Calculated properties

Task: estimate the r²SCAN result for LiCuAu<sub>2</sub> (P4/mmm, no. 123).
Answer: electric field gradient (EFG) V<sub>zz</sub> at gold nuclei -14.0 ×10²¹ V/m²

Task: estimate the r²SCAN result for the 197Au Mössbauer effect in Ca<sub>2</sub>Pt<sub>3</sub>AuSn<sub>4</sub> (P-4m2, no. 115).
Answer: ΔE<sub>Q</sub>(Au) 0.27 mm/s, electric field gradient (EFG) V<sub>zz</sub> at gold nuclei 2.59 ×10²¹ V/m² and quadrupole asymmetry parameter for gold 0.00

Task: estimate the r2SCAN+rVV10 result for non-crystalline Sb–Se–S (19 at.% Sb, 47 at.% Se and 34 at.% S).
Answer: average coordination number 2.195 and formation energy -0.034 eV atom⁻¹

Q: What does r2SCAN + SOC give for Ni9Cu2Ga (P4/mmm)?
A: The MCA constant is 0.23 MJ/m³, the MCA energy is 0.020 meV per magnetic atom and the anisotropy field is 1.4 T.